DFT results

crystal  symmetry  case  method  remark  result
Ca–W pair (neutral atoms, isolated)  -  lowest-energy state found, with respect to the isolated atoms  scalar-relativistic r²SCAN  not checked against measurements; lacks spin-orbit coupling, which matters here  interaction energy (1.6 Å apart) 9.078 eV; interaction energy (1.8 Å apart) 3.502 eV; interaction energy (2 Å apart) 1.364 eV; interaction energy (2.2 Å apart) 0.272 eV; interaction energy (2.4 Å apart) -0.294 eV; interaction energy (2.6 Å apart) -0.863 eV
the aqueous cleavage of the Si-N bond of Si(NHSiH3)2F-NHSiH3 (a cluster model of silicon nitride) by F⁻  -  3 further explicit waters, etchant at 1 mol/L, associative path  DLPNO-CCSD(T)/CBS//B3LYP-D4 plus ωB97M-V/SMD solvation  this method missed its lab check  Gibbs energy of the third intermediate relative to the separated reactants (adduct, 25 °C) 57.9 kJ/mol; Gibbs energy of the fourth intermediate relative to the separated reactants (adduct, 25 °C) 53.4 kJ/mol; Gibbs energy of the fourth transition state relative to the separated reactants (Si-N breaks, 25 °C) 54.2 kJ/mol; Gibbs energy of the product complex relative to the separated reactants (25 °C) -17.0 kJ/mol
amorphous In-Ga-Zn-O (In:Ga:Zn = 5:1:6)  -  H atom (of a hydroxyl; nearest O at 1.001 and 1.63 Å; its O has Zn at 2.06 Å (which has 4 O), Zn at 2.11 Å (4 O), In at 2.25 Å (6 O)) at interstitial H (charge +1; as a hydroxyl; nearest metals Zn at 2.4 Å, Zn at 2.5 Å, In at 2.5 Å, Zn at 2.5 Å and Ga at 2.6 Å)  LAK on r²SCAN geometries  such values missed their lab check, which had only other elements; a learned potential made the glass  quadrupole coupling C_Q of ²H 0.185 MHz; field-gradient asymmetry η 0.07
unimolecular decomposition of the free RuCl(CO)3 cation to Cl + Ru(CO)3⁺  -  -  ωB97M-V//ωB97X-D3(BJ)  not checked against measurements  dissociation energy at 0 K 2.77 eV
elementary step SiH3SiH2* → SiH3* + SiH2* over silicon-terminated ZrSi2(021) indexed with c < a < b  -  -  r²SCAN+rVV10//rev-vdW-DF2  the same calculation in rev-vdW-DF2 missed its lab check  activation barrier from the adsorbed reactant 0.50 eV
bare (111) surface of cubic bixbyite In2O3  -  Mo atom (in ClMoO2; bonded to 2 O and Cl, and to O of the surface) of the adsorbed product of the step MoO2Cl2 → MoO2Cl* + Cl*, adsorbed at a surface density of 0.56 × 10¹⁴ per cm²  HSE06 ΔSCF on r²SCAN+rVV10 geometries  its lab check passed, but had no case like this; its calibration, in a metal, may not carry over; the product may have lower forms; less sure, as electrons probably drifted into a level that the hole pulls down; functionals disagree widely; less sure for a transition metal in a compound  core-level Mo 3d5/2 binding energy (from the vacuum level of the adsorbate-free surface, calibrated to one measured line) 238.63 eV
the gas-phase reaction Nb(CH3)3Cl2 → Nb(CH3)3Cl + Cl  -  -  a collision-limit estimate on PBE0-D3(BJ) with Lindemann falloff  not checked against measurements  log10 of an upper bound on the rate constant in s⁻¹ (300 °C, in 100 Pa of N2) -15.2
metallic rhodium  -  Ta substitutional (Ta(Rh))  RPBE  the same calculation in PBEsol missed its lab check  relaxation volume 3.6 Å³; slope of the formation energy with tensile biaxial strain in the (111) plane -80 meV/%; slope of the formation energy with tensile strain under uniaxial stress along [100] -21 meV/%
N/F-substituted CaTiO3 in the perovskite structure (1 O-site N and 1 O-site F per 8 f.u.)  -  minimum-energy configuration among those examined, symmetry P1, at zero applied stress  r²SCAN+rVV10  not checked against measurements  mean bond length of Ca 2.463 Å; shortest bond of Ca 2.302 Å; effective coordination number of Ca 7.6; largest displacement of Ca from its ideal site 0.30 Å; mean bond length of Ti 1.951 Å; shortest bond of Ti 1.819 Å
gaseous MnCl⁺  -  cation of: manganese monochloride  ωB97M-V//ωB97X-D3(BJ)  -  ground-state spin multiplicity 6
regular As-As bond with added H near the interface of Al2O3 on As-terminated In0.5Ga0.5As(001)  -  d = 1.2 Å into In0.5Ga0.5As, interface 1: upper As-term. In0.5Ga0.5As(001)/Al2O3  DFT (r2SCAN)  one site in one model; includes a wider rearrangement of the stack; not checked against measurements  passivation reaction energy (negative if exothermic) exchanging atoms with H2 molecules (Fermi level at mid-gap of In0.5Ga0.5As) -0.30 eV
4-layer stack of GaSe in AbbA BccB AbbA BccB stacking  -  sites labeled bottom to top, uppercase for anions and lowercase for cations  HSE06 on r²SCAN+rVV10 geometries  not checked against measurements  share of the conduction band minimum on layer 1 from the bottom 20 %; share of the conduction band minimum on layer 2 from the bottom 32 %; share of the conduction band minimum on layer 3 from the bottom 31 %; share of the conduction band minimum on layer 4 from the bottom 18 %
TiBr2* + H* → TiBr* + HBr* on Al-terminated Al3Ti(110)  -  -  rev-vdW-DF2  this method missed its lab check  activation barrier from the separately adsorbed reactants 2.16 eV
ScNi2Ga  Fm-3m  -  r²SCAN + Boltzmann transport with electron-phonon scattering  this method missed its lab check on Hall coefficients for a constant mean free path  ordinary weak-field Hall coefficient at 295 K (negative if electron-like) 1.42 ×10⁻¹⁰ m³/C; phonon-limited Hall mobility at 295 K 6.6 cm²/(V s)
P–Ca pair (neutral atoms, isolated)  -  lowest-energy state found, with respect to the isolated atoms  scalar-relativistic PBE0  not checked against measurements  interaction energy (1.6 Å apart) 6.471 eV; interaction energy (1.8 Å apart) 2.193 eV; interaction energy (2 Å apart) 0.071 eV; interaction energy (2.2 Å apart) -0.853 eV
GaN in the flat-layer P6_3/mmc-type hexagonal structure (planarity imposed), 33.3% of cation sites occupied by In  -  εxx = εyy = 0% referred to the wurtzite phase's (0001) plane, one SQS realization, Ga32In16N48  DFT-LDA  not checked against measurements  energy relative to the wurtzite film 524.3 meV per formula unit
an O vacancy near the interface of amorphous Al2O3 on amorphous In3GaZn2O8  -  1.3 Å into the amorphous In3GaZn2O8 from interface 1, total charge 0, reaction: the O vacancy + H2 → 2 H on its cations  HISS  one path at one site in one model; an end point may not be fully relaxed; not checked against measurements  energy of the initial state relative to the neutral site alone and H2 in the gas 0.28 eV; energy of the transition state relative to the neutral site alone and H2 in the gas 0.96 eV; energy of the final state relative to the neutral site alone and H2 in the gas -0.70 eV
AlCl3 adsorbed on bare NiO(100)  -  coverage 0.73 per nm², intact  rev-vdW-DF2//r²SCAN+rVV10  not checked against measurements; no Hubbard U; counts from the monomer, though the vapour can be largely dimers  adsorption energy (negative if bound) -2.72 eV
Se + Se system (two neutral atoms in free space)  -  lowest-energy state found, with respect to the isolated atoms  scalar-relativistic r²SCAN  not checked against measurements  interaction energy (2 Å apart) -3.452 eV
reaction Cu(acac)2* → Cu(acac)* + acac* on Al-terminated θ-CuAl2(001) precovered with 2.7 CH3CH(CH2)CH3 per nm²  -  1.83 nm² cell, acac: acetylacetonate  RPBE//rev-vdW-DF2  the surface itself rearranges; the layer rearranges into a higher form than its reference, and a lower one may exist; the search may have missed a lower arrangement of the layer; the clean surface's value is doubtful  energy of the transition state less that on the clean surface, both relative to the gas 1.79 eV
polar orthorhombic HfO2 (space group Pca2_1) with 3.12% of the cations replaced by Y and 1.56% of the anions replaced by F  -  zero stress, single Hf31YO63F SQS, homogeneous polarization switching via the tetragonal phase  DFT-LDA  not checked against measurements  switching barrier 75.3 meV per formula unit; energy of the reversed state relative to the start, with the dopants left in place 3.2 meV per formula unit; spontaneous polarization (half the charge switched along c) 54.9 μC/cm²
transfer of one hydrogen atom from CH3CH(CH3)OH* to the surface, leaving CH3C(CH3)OH*, on Ru(0001) initially covered with 1.9 EtCp groups/nm²  -  slab area 1.59 × 10⁻¹⁴ cm² per cell  harmonic transition-state theory on rev-vdW-DF2  this method missed its lab check on clean surfaces' barriers; any barrier to entering the layer is left out; may be too fast, as any rise to the separated fragments isn't counted  log10 of the reaction probability per collision from the gas (300 °C, if the layer doesn't block it) -6.0
amorphous In-Ga-Zn-O (In:Ga:Zn = 4:2:3)  -  O atom (bonded to 1 In and 2 Zn; 3.91 Å from the defect) at an O vacancy (charge +2; the missing O was bonded to 2 In and 2 Zn; nearest metals Zn at 2.3 Å, In at 2.5 Å, Zn at 2.6 Å, In at 3.1 Å and In at 3.3 Å)  DFT (r2SCAN)  not checked against measurements; a learned potential made the glass; without the cell's charged background, about 0.2 eV higher per unit of positive charge; with the core hole its sign may differ  initial-state O 1s binding-energy shift (relative to its element's mean in the defect-free film) -0.30 eV; initial-state O 1s binding-energy shift (relative to the same atom without the defect) 0.04 eV
amorphous Si3N4 surface with 4.3 NH2 nm⁻² and 4.3 NH nm⁻²  -  reaction N-H* + MoO2(acac)2 → N-MoO2(acac)* + Hacac (MoO2(acac)2 = bis(acetylacetonato)dioxomolybdenum) at a full inhibitor layer of acetylacetone (enol) (bound by Hacac + NH2* → C5H7O2* + NH3; 3.4 per nm²), less one molecule per cell,, 10 Pa gas pressure, 1.16 nm² cell  transition-state theory on optB88-vdW//r²SCAN+rVV10  not checked against measurements; its edge-sharing tetrahedra may be unusually reactive; one patch of a glass that a learned potential made; the slab has a lower form; with estimated vibrations  log10 of the reverse rate constant in s⁻¹ (250 °C) 3.9; log10 of the reaction probability per collision (250 °C) -14.0
InGaZnO4 (amorphous, low density, 4.75 g/cm³)  -  O atom (neighbours Zn at 2.00 Å (which has 4 O), Zn at 2.05 Å (4 O), In at 2.11 Å (6 O), In at 2.15 Å (5 O)), melt-quench model no. 6, without defects  DFT (r2SCAN)  not checked against measurements; a learned potential made the glass  initial-state O 1s binding-energy shift (relative to its element's mean in the defect-free film) -0.12 eV
an isolated pair of neutral S and Mn atoms  -  lowest electronic state found, spin-unrestricted  scalar-relativistic MP2  unlike r2SCAN's  net number of unpaired spins (1.1 Å apart) 1; net number of unpaired spins (1.2 Å apart) 1; net number of unpaired spins (1.3 Å apart) 1
gas-phase dissociative ionization e⁻ + SiMe3(CH2tBu) → SiMe2(CH2tBu)⁺ + CH3 + 2 e⁻  -  -  B2GP-PLYP-D3(BJ)//ωB97X-D3(BJ)  not checked against measurements  thermochemical threshold energy at 0 K 9.68 eV
4H-SiC  P63mc  O on C's site next to interstitial O, 4H polytype, charge +2, Cs symmetry, local vibrational mode: the highest of 2, an asymmetric C-O-Si stretch  PBEsol at r²SCAN's lattice  -  harmonic wavenumber 1136 cm-1
the gas-phase ion-pair formation e⁻ + MoOF2 → MoF2⁺ + O⁻ + e⁻  -  -  PBE0-D3(BJ)//ωB97X-D3(BJ)  not checked against measurements  thermochemical threshold energy at 0 K 13.97 eV
a shorted capacitor of tetragonal (P4mm) KNbO3 (001) between Co-ended CoAl(001) electrodes  -  17 cation planes thick, ending in KO, CsCl-type CoAl strained to fit the film, abrupt single-domain model  r²SCAN+rVV10  this method missed its lab check; sensitive to spin; carriers spilled into the film in r2SCAN+rVV10, so barriers and fields reflect a pinned band edge, not the interface; includes any change in the interface's bonding  change in the electron barrier on polarization switching (pointing away from the electrode minus toward it) 0.77 eV; change in the electron barrier on polarization switching (pointing away from the electrode minus toward it, scaled to a thick film) 1.10 eV; effective screening length 0.129 Å
wurtzite AlN with Ca on 16.7% of the cation sites and Si on 16.7% of the cation sites  -  (0001) film at -3% biaxial strain, one quasi-random Al32Ca8Si8N48 cell, single domain  r²SCAN+rVV10  -  clamped-ion elastic constant C33 478 GPa
interstitial O in amorphous In-Ga-Zn-O with an In:Ga:Zn atomic ratio of 1:3:6  -  charge -1, with O bonded to Zn at 1.95 Å, Zn at 2.02 Å  DFT (r2SCAN)  a learned potential made the glass  Bader charge of that O -0.89 e